{"formula": "Zn2SnO3(CO3)", "sg": "P2_1/m", "xc": "r²SCAN+rVV10", "calculated band gap [eV]": 2.6}
{"formula": "MnZr3N5", "sg": "P21/m", "xc": "r2SCAN meta-GGA", "formation energy [eV/atom]": -1.5}
{"formula": "Cu4AlP2", "sg": "Amm2", "xc": "r²SCAN+rVV10", "calculated band gap [eV]": 0.0}
{"formula": "WMoTe4", "sg": "P-6m2", "xc": "r2SCAN meta-GGA", "density [g/cm³]": 8.09, "energy above competing phases [meV/atom]": 18, "cohesive energy [eV/atom]": 3.97}
{"formula": "Mn3OsIr8B4", "sg": "R3m", "xc": "r2SCAN meta-GGA", "density [g/cm³]": 16.23, "energy above competing phases [meV/atom]": 84, "cohesive energy [eV/atom]": 6.48, "states at Fermi level [per eV per atom]": 0.44}
{"formula": "HfTaFe4Sn2", "sg": "P4/mmm", "xc": "r2SCAN meta-GGA", "density [g/cm³]": 11.26, "energy above competing phases [meV/atom]": 68, "cohesive energy [eV/atom]": 5.00, "states at Fermi level [per eV per atom]": 0.52}
{"formula": "YBiHfO5", "sg": "Pna2_1", "xc": "r²SCAN+rVV10", "formation energy [eV/atom]": -3.0}
{"formula": "CaFeN", "sg": "P4_2/mmc", "case": "double counting: following, bands: pbesol, kelvin: 600", "xc": "PBEsol+DMFT at 600 K, paramagnetic", "paramagnet's gap by DMFT [eV]": 0.0, "paramagnet's largest lasting local moment along one axis by DMFT [μB]": 2.75, "largest instantaneous local moment along one axis by DMFT [μB]": 2.90}
{"formula": "Ru3Bi5", "sg": "Cmce", "xc": "r²SCAN+rVV10", "magnetic moment [μB/atom]": 0.0}
{"formula": "MgAuAl2", "sg": "Cmcm", "xc": "r2SCAN meta-GGA", "magnetic moment [μB/atom]": 0.0}
{"formula": "Mg2PdPt", "sg": "I4/mmm", "xc": "revTPSS", "density [g/cm³]": 9.39, "states at Fermi level [per eV per atom]": 0.22}
{"formula": "MnSnS2", "sg": "P-3m1", "xc": "r²SCAN+rVV10", "volume [Å³/atom]": 21}
{"formula": "LiBaBi", "sg": "P6_3/mmc", "xc": "r²SCAN+rVV10", "bulk modulus [GPa]": 30}
{"formula": "CaLaCuFeO5", "sg": "P4mm", "xc": "r²SCAN+U", "formation energy [eV/atom]": -2.4}
{"formula": "TlVO3", "sg": "Pm-3m", "xc": "r2SCAN meta-GGA", "density [g/cm³]": 8.81, "energy above competing phases [meV/atom]": 300, "cohesive energy [eV/atom]": 4.86, "states at Fermi level [per eV per atom]": 0.31, "experiment": "TlVO3 (Pbcm): density 6.09 g/cm³ (290 K)"}
{"formula": "Ru2VO7", "sg": "Cc", "xc": "r²SCAN+rVV10", "density [g/cm³]": 5.86, "energy above competing phases [meV/atom]": 12, "cohesive energy [eV/atom]": 5.44}
{"formula": "Os12Ir5B17", "sg": "P-6m2", "xc": "r2SCAN meta-GGA", "density [g/cm³]": 16.05, "energy above competing phases [meV/atom]": 36, "cohesive energy [eV/atom]": 7.24, "states at Fermi level [per eV per atom]": 0.32}
{"formula": "Ca3Rh4Sn13", "sg": "Pm-3n", "xc": "r2SCAN meta-GGA", "shear modulus [GPa]": 29, "Young's modulus [GPa]": 78}
{"formula": "Mo4C", "sg": "P21", "xc": "r2SCAN meta-GGA", "formation energy [eV/atom]": 0.0}
{"formula": "AlMo(BO3)2", "sg": "Pnn2", "xc": "r²SCAN+U", "magnetic moment [μB/atom]": 0.0}
{"formula": "InWN3", "sg": "R-3", "xc": "r2SCAN meta-GGA", "density [g/cm³]": 9.37, "cohesive energy [eV/atom]": 5.18}
{"formula": "CaCl2F8", "sg": "C2/m", "xc": "HSE06 hybrid DFT", "calculated least direct gap [eV]": 5.13}
{"formula": "Zn3Fe2GeS8", "sg": "Aem2", "xc": "r2SCAN meta-GGA", "largest atomic moment [μB]": 3.44, "magnetisation [T]": 0.00, "lead of parallel spins over the best other order [meV per magnetic atom]": -452}
{"formula": "Ti2RuO6", "sg": "P-31m", "xc": "r2SCAN meta-GGA", "formation energy [eV/atom]": -2.5}